Calculated properties

crystal	space group	theory	Poisson's ratio νH in the Hill approximation	isotropic aggregate VP [km/s]	transverse wave speed cT in a polycrystalline solid [km/s]	Debye characteristic temperature from elastic data [K]
Co3NiCu2In2	Fmmm	GGA-PBEsol	0.331	5.054	2.538	362.1